Simulation summary

Q: What does MACE-MPA-0 (machine-learned potential) give for a neutral W vacancy (VW) in AlCr4W (No. 216) (24-atom cell, chemical potentials of the pure elements)?
A: The formation energy is 3.62 eV.

Task: estimate the SOGGA result for Pd replacing Ag (PdAg) (next to 5 Ag and 7 Pt) in Ag5Pt7 (No. 10) (1 in every 10 substituted) (remark: doubtful: it includes the strain energy of another functional's geometry).
Answer: substitution energy -0.22 eV